First-principles data

Crystal, Symmetry, Case, Method, Substitution energy [eV]
NpOSe, P4/nmm, "Sb substituting for Se, 1 in 8", GGA-PBEsol, 2.18